Simulation summary

Cs₂TiBrICl₄ in I4mm, No. 107, (1 0 0) slab, t_film = 3.7 Å
functional: DFT (r2SCAN)
electron affinity χ: 4.5 eV

B2SbP in P-4m2
functional: DFT (PBE)
calculated energy band gap: 0.6 eV

Cd₂SeTe in P3m1, No. 156
functional: DFT (PBE)
lattice parameter a: 4.537 angstrom
unit-cell edge length c: 7.423 angstrom

Mg2Bi in Amm2, (010) surface, 7.1 Å film
functional: DFT (PBEsol)
nearest-neighbor distance averaged over all atoms: 3.050 angstrom
height difference between the highest and lowest nuclei in the film: 5.063 angstrom
minimum distance between any two atoms: 2.963 angstrom

MgO2 in R-3m, (11-20) surface, 4.8 Å film
functional: DFT (PBEsol)
electron affinity χ: 2.2 eV

antimony sulfide (Sb₂S₃) in C2/m, No. 12, atomically thin sheet, 2 ML
functional: PBE+D3(BJ)
electron affinity χ: 4.8 eV

HfWO₄ in Pmmm, No. 47, (0 1 0) slab, t_film = 10.3 Å
functional: WC
γ_surf: 1.3 J m⁻²

Sc₃Al₂N₅ in C2/m, No. 12
functional: SevenNet-0 (machine-learned potential)
volume per atom: 10 Å^3/atom